DFT results

crystal & symmetry & system & theory & remark & ⁴³Ca Fermi contact coupling [MHz] & anisotropic ⁴³Ca hyperfine constant b (A∥ = a + 2b) [MHz] \\
\hline
alpha-Al2O3 & R-3c & Ca on Al's site next to a vacancy of Al, charge -3, spin 1/2, about C1 symmetry, nucleus: Ca with 6 O at 2.07 to 2.35 Å, part of the defect, 2.07 Å from the atom with the most spin & PBEsol on HSE06 geometries & the isotropic part lacks core polarization & -13.0 & -4.10 \\